Within r²SCAN+rVV10, SrMg2Bi2 (P-3m1) is found to have a net magnetic moment μ of 0.00 μB/atom.

Within an optimally tuned hybrid with spin-orbit coupling, monoclinic Sb2As2S5I2 (C2) is found to have a calculated bandgap of 2.52 eV.

Within r²SCAN+D4, orthorhombic BiI2Br (Pnma) is found to have an atomic volume of 41.5 Å^3/atom.

rhombohedral CsHBr2 (R-3m) was studied in r²SCAN, where its atomic volume equals 34.8 Å^3/atom.